Calculated properties

* IrSi in Pnma, (001) surface, outer planes as cut: Si/Si/Ir/Ir at depths of 0.0/0.8/1.7/2.3 Å, axes: 5.6 × 3.3 × 6.3 Å: optB88-vdW//rev-vdW-DF2 (remark: not checked against measurements) surface formation energy (at mid-range chemical potentials) 2.37 J m⁻²
* hydroxylated α-cristobalite SiO<sub>2</sub>(101) (single silanols, 4.9 OH/nm²), band of the O-H stretch of weakly hydrogen-bonded OH bonded to Si (one mode per cell) at the reacting site after the step O-H* + Hf(OMe)4 → O-Hf(OMe)3* + MeOH, 1.6 nm² cell: rev-vdW-DF2 (remark: the product may have lower forms) mean bond length ⟨r⟩ of the stretching bonds 0.977 angstrom
* Rh in Fm-3m, Sn migration by the vacancy mechanism, path: the lowest for long-range travel, on Rh's site, paired with a vacancy of Rh: RPBE E<sub>mig</sub> 1.89 eV
* MgO, magnesium-site vacancy complexed with a lithium-on-magnesium substitution, in its lowest form at each charge: HSE06 hybrid DFT (remark: the pair may not be bound; not checked against measurements) (2-/-) charge transition level above the VBM 1.33 eV, linear pressure coefficient of ε(-1/-2) − E<sub>VBM</sub> 15 meV/GPa, rate of change with pressure of E<sub>C</sub> − E<sub>T</sub> for the (-1/-2) level 50 meV/GPa
* a 4-atom Pt cluster on bare cubic TaN(100), distorted, unreacted with the surface: r2SCAN+rVV10 (remark: this method missed its lab check; rests on an intact structure that is metastable against reacting with the surface; the slab's magnetism may be an artefact; a soft, vacancy-free slab, unlike the real crystal) energy of the heaped or upright form less the flat-lying form 1.50 eV
* bare amorphous InGaZnO4, Si atom (in Cl5Si2; bonded to 3 Cl and Si) of reacted Si2Cl6 (split into Cl5Si2 (on O and Zn) and Cl (on Ga)), coverage 0.86 per nm²: HSE06 ΔSCF on r2SCAN+rVV10 geometries (remark: its lab check passed, but had no case like this; one small patch, and a learned potential made the glass; other products may be lower) Si 2p3/2 binding energy (referenced to the vacuum level of the adsorbate-free surface, calibrated to one measured line) 109.06 eV
* gas-phase reaction POCl3 + HF → POFCl2 + HCl: transition-state theory on PBE0-D3(BJ) (remark: not checked against measurements; the barrier from the reactants' complex may be much higher) log10 k<sub>eff</sub> (s⁻¹) per molecule at 100 Pa co-reactant pressure and 200 °C -17.6, log10 k<sub>eff</sub> (s⁻¹) per molecule at 100 Pa co-reactant pressure and 300 °C -13.9, log10 k<sub>eff</sub> (s⁻¹) per molecule at 100 Pa co-reactant pressure and 400 °C -11.4
* Li-doped monoclinic ZrO<sub>2</sub> (P21/c) with Li on 6.25% of cation sites and charge-compensating vacancies on 4.69% of O sites, stress-free, one quasi-random Zr30Li2O61 cell: HSE06 on r2SCAN+rVV10 geometries (remark: not checked against measurements) computed electronic band gap (counting any defect levels) 5.18 eV
* Si substituting for Ti at the coincidence interface of C54 TiSi2(001) with two sheets of graphene, one antisite atom per 0.59 nm², matched at 1:4 surface cells, rotated by 0.1°, graphene strained by -2.8% and -3.4%, with a the shortest axis and c the longest: r2SCAN+rVV10 (remark: the same calculation in r2SCAN missed its lab check; an idealized interface, with no sites tried inside the graphene) Rice–Wang change in the work of separation per antisite atom on the TiSi<sub>2</sub> fracture surface (negative if embrittling) -0.64 eV, change in work of separation normalized by interface area, antisite atom on the TiSi<sub>2</sub> fracture surface -0.17 J m⁻²
* bare (001) face of tetragonal-phase SrTiO<sub>3</sub>, terminated by a SrO plane, etch step *OH + *OH → *O + H2O(g) (H2O forming from OH and a neighbouring OH; once the site has reacted with 2 HF), 1.21 nm² cell: ωB97M-V//r2SCAN+rVV10 (remark: not checked against measurements; other bonds change too; the initial surface may have a lower form) ΔE of reaction to fully separated products, at the best site located 1.80 eV
* gaseous BCpCl2, name: dichloro(cyclopentadienyl)borane: ωB97M-V//ωB97X-D3(BJ) cation relaxation energy (E<sub>relaxed</sub> − E<sub>neutral</sub> geometry) -0.28 eV
* gas-phase reaction Al(OiPr)3 → Al(OiPr)2 + OiPr: a collision-limit estimate on PBE0-D3(BJ) (remark: not checked against measurements) maximum possible log10 k∞ at 200 °C, k∞ in s⁻¹ -29.6, maximum possible log10 k∞ at 300 °C, k∞ in s⁻¹ -20.7, maximum possible log10 k∞ at 400 °C, k∞ in s⁻¹ -14.4
* GaN, platinum-on-gallium substitution: DD-RSH-CAM (remark: spin-orbit coupling matters here, and is left out; less sure for a partly filled d or f shell; a charge may not be stable) (2+/3+) charge transition level above the VBM 0.16 eV, (2+/3+) charge transition level below the CBM 3.48 eV, (2-/-) charge transition level above the VBM 3.48 eV, (2-/-) charge transition level below the CBM 0.16 eV
* clean Co(0001), MoO2Cl2 adsorbed on a full inhibitor layer of acetylacetone (enol) (bound by Hacac → C5H7O2* + ½ H2; 2.7 per nm²), less one molecule per cell,, 1.47 nm² cell, gas at 10 Pa: transition-state theory on rev-vdW-DF2//r2SCAN+rVV10 (remark: not checked against measurements; with estimated vibrations) log10 θ<sub>mol</sub>,eq (fractional, non-reactive) at 400 °C 0.0
* the gas-phase abstraction IrF6 + H → IrF5 + HF: ωB97M-V//ωB97X-D3(BJ) (remark: this method missed its lab check on activation energies; spin-contaminated; part of the path wasn't followed, so the barrier may be higher; strong spin-orbit coupling is left out) 298 K activation enthalpy for the triplet channel measured from the separated-reactant asymptote 1.3 kJ mol⁻¹
* non-crystalline In–Ga–Zn oxide with [In]:[Ga]:[Zn] = 4:2:3, Ga atom (bonded to 4 O; 2.84 Å from the defect) at interstitial H (charge -1; as H on metal; nearest metals In at 1.9 Å, In at 1.9 Å, Ga at 2.8 Å, Ga at 2.9 Å and In at 3.2 Å): HSE06 on r2SCAN geometries (remark: such values missed their lab check; a learned potential made the glass; usually not the lowest form at this charge) nuclear quadrupole coupling constant C_Q of ⁷¹Ga -18.5 MHz
* CoMo<sub>2</sub>B<sub>2</sub> in Immm: r2SCAN meta-GGA (remark: not checked against measurements) ρ₀λ product along a (constant mean free path approximation) 10.3 ×10⁻¹⁶ Ω m², resistivity–mean free path product for transport along b, constant-λ approximation 8.56 ×10⁻¹⁶ Ω m², ρ₀λ product along c (constant mean free path approximation) 13.9 ×10⁻¹⁶ Ω m², product of bulk resistivity and electron mean free path, averaged over current directions, with constant mean free path 10.5 ×10⁻¹⁶ Ω m²
* Cu(111) surface with adsorbed Cu(CH<sub>3</sub>NC(CH<sub>3</sub>)NCH<sub>2</sub>): r2SCAN+rVV10//rev-vdW-DF2 (remark: the same calculation in rev-vdW-DF2 missed its lab check) formation energy relative to Cu(s), CH<sub>4</sub>(g), NH<sub>3</sub>(g) and H<sub>2</sub>(g) 5.71 eV
* the aqueous half-reaction [CrF2(H2O)4]⁺ + e⁻ ⇌ [CrF2(H2O)3] + H2O: ωB97M-V/C-PCM//B3LYP-D4 with no outer waters and a literature proton hydration energy (remark: the same calculation in ωB97M-V/SMD missed its lab check) E° vs SHE -0.20 V
* beta-Si<sub>3</sub>N<sub>4</sub> in P6<sub>3</sub>/m, hydrogen interstitial, charge 0, spin 1/2, about C3h symmetry, nucleus: Si with 4 N at 1.73 to 1.74 Å, 2.68 Å from the atom with the most spin, mean of 3 alike: DD-PBE0 on HSE06 geometries (remark: this charge is never the stable one) spin density integrated over the atom's Voronoi cell -0.001 electrons
* 4H-SiC, magnesium-on-silicon substitution, 4H polytype, quasi-cubic (k) Si site, charge -2, no free-carrier scattering, 1e20 defects/cm³: HSE06 (partly with r2SCAN force constants) + T-matrix and Boltzmann transport (remark: the same calculation in r2SCAN missed its lab check on dopants that give free carriers; the defect's scattering is probably a little low) defect contribution to the mean phonon scattering rate at 2 THz 0.082 ns⁻¹, defect contribution to the mean phonon scattering rate at 3 THz 0.41 ns⁻¹, defect contribution to the mean phonon scattering rate at 4 THz 1.4 ns⁻¹, defect contribution to the mean phonon scattering rate at 6 THz 14 ns⁻¹, defect contribution to the mean phonon scattering rate at 8 THz 120 ns⁻¹, defect contribution to the mean phonon scattering rate at 12 THz 60 ns⁻¹
* α-AlF3 in R-3c, Mo on Al's site: HSE06 hybrid DFT ZPL position for electron capture by a center of charge +1 6.04 eV, relaxation energy for electron capture in charge state +1 1.52 eV, ⟨ħω⟩ (e⁻ capture, initial q = +1) 88 meV, lower-bound estimate of the Huang–Rhys parameter S for electron trapping in charge state +1 17.3, classical energy barrier to non-radiative electron capture by the defect in charge state +1 3.36 eV, emission peak energy for radiative electron capture in charge state +1 4.52 eV
* near-interfacial C_i defect in the SiO<sub>2</sub>-on-4H-SiC(1-100) structure, 5.7 Å into the amorphous SiO2 from interface 1, bonded to 1 O + 1 Si at charge +2, bonded to 1 O + 2 Si at charge -2: HSE06 hybrid DFT (remark: one site in one model) net spin polarization N↑ − N↓ in charge state +2 0.00 μ_B, minimum bond length at the C atom (C–O bond), charge state +2 1.107 angstrom, Q(C) from IAO analysis, charge state +2 0.37 e
* the gas-phase protolysis SiH2I2 + HCl → SiHClI2 + H2: PW6B95-D3(BJ)//ωB97X-D3(BJ) (remark: the same calculation in ωB97M-V missed its lab check on activation energies) 298 K activation enthalpy for the singlet channel measured from the separated-reactant asymptote 146.9 kJ mol⁻¹
* Si(100)(2×1)-Cl, one Cl atop each dimer atom, etch step Cl2(g) → Cl (near the surface, with no covalent bond to it) + Cl (on a further Si), with none of the surface's bonds parted (the first reaction of Cl2 near the Si-Ge back bond of (*Ge)SiCl3; once the site has reacted with 2 Cl2; Ge in place of two of the site's Si neighbours), 1.18 nm² cell: rev-vdW-DF2//r2SCAN+rVV10 (remark: r2SCAN+rVV10 missed its lab check on barriers; a higher saddle may lie on the way; another bond may react more easily; includes the strain of a crowded layer) forward activation barrier starting from the adsorbed reactant 1.11 eV, energy of the transition state relative to the isolated reactants 0.94 eV, effective barrier, defined as the largest rise from any state to a later state 1.14 eV
* thermal ALD of Ru on Ru(0001) from Ru(acac)3, then H2O, doses: 10 Pa for 2 s then 100 Pa for 10 s, with 5 s purges, acac: acetylacetonate: a mean-field microkinetic model on r2SCAN+rVV10//rev-vdW-DF2 (worse than guessing on published processes) (remark: this model missed its lab check; the model has no sink for the precursor's carbon, so any that stays limits growth; no growth of Ru, with solid C favoured; that may be false, as this functional puts deposition too far uphill) net Ru growth per cycle at 100 °C 0.00 atoms/nm², net Ru growth per cycle at 200 °C 0.010 atoms/nm²
* an isolated pair of neutral Rb atoms, lowest electronic state found, relative to the separate atoms: scalar-relativistic r2SCAN (remark: not checked against measurements) energy relative to the separated atoms at R = 0.7 Å 691.3 eV, energy relative to the separated atoms at R = 0.8 Å 437.2 eV, energy relative to the separated atoms at R = 0.9 Å 291.5 eV, energy relative to the separated atoms at R = 1 Å 199.7 eV, energy relative to the separated atoms at R = 1.1 Å 139.2 eV, energy relative to the separated atoms at R = 1.2 Å 98.80 eV
* reaction Ti(C2H4)CpCl2* → TiCpCl2* + C2H4* on Al-terminated γ-TiAl(110): harmonic transition-state theory on rev-vdW-DF2 (remark: this method missed its lab check on barriers) log10 of the forward rate constant in s⁻¹ at 200 °C 8.2, log10 of the forward rate constant in s⁻¹ at 300 °C 9.1, log10 of the forward rate constant in s⁻¹ at 400 °C 9.8, log10 of the reverse reaction rate per site in s⁻¹ at unit coverages and 300 °C 4.8
* gas-phase dissociative ionization e⁻ + AlCl(NMe3) → Al(NMe3)⁺ + Cl + 2 e⁻: r2SCAN-D4//ωB97X-D3(BJ) (remark: not checked against measurements) thermodynamic energy threshold E<sub>thr</sub> at 0 K 9.92 eV
* non-crystalline In–Ga–Zn oxide with [In]:[Ga]:[Zn] = 3:1:2, Ga atom (bonded to 4 O; 3.56 Å from the defect) at an O vacancy holding one H (charge -1; as H on metal; the missing O was bonded to 2 In and 1 Ga; nearest metals In at 2.0 Å, In at 2.3 Å, Ga at 2.4 Å, Ga at 3.0 Å and Zn at 3.5 Å): r2SCAN meta-GGA (remark: not checked against measurements; a learned potential made the glass; metals trap two of the electrons, and in HSE06 such forms are almost never as stable as charge +1; without the cell's charged background, about 0.2 eV higher per unit of positive charge; with the core hole its sign may differ) initial-state chemical shift of the Ga 1s binding energy from its mean in the defect-free film -0.20 eV, initial-state chemical shift of the Ga 1s XPS binding energy from the same atom's defect-free value -0.01 eV
* gaseous FeCl(CO)4, name: tetracarbonylchloroiron: ωB97X-D3(BJ) distance between Fe and Cl 2.244 angstrom, minimum Fe–C distance between central atom and ligand 1.818 angstrom, longest Fe(center)–C(ligand) distance 1.889 angstrom, smallest carbon–iron–carbon angle 93 °, largest angle subtended at Fe by two C atoms 167 °, narrowest C–Fe–Cl angle 85 °
* Pca2₁ ZrO<sub>2</sub> with Lu on 12.5% and Nb on 12.5% of the cation sites, stress-free, one quasi-random Zr24Lu4Nb4O64 cell, single domain, axis 1 the long one and 3 along the polarization as counted from fluorite: HSE06 hybrid DFT (remark: not checked against measurements) elastic tensor component C<sub>44</sub> 83 GPa, elastic tensor component C<sub>55</sub> 69 GPa, elastic tensor component C<sub>66</sub> 111 GPa